{"formula": "bare β-Si3N4(10-10)", "case": "surface N atom (bonded to 2 Si, and to Ga of the adsorbate; level with the adsorbate-free surface's top heavy atom; one of 2 alike) beside reacted GaMe3 (split into CH3Ga (on N) and 2 × CH3 (on Si)), coverage 0.76 per nm²", "xc": "r2SCAN+rVV10", "remark": "other products may be lower", "bond length N-Si [Å]": 1.69, "bond length N-Ga (to the adsorbate) [Å]": 1.89}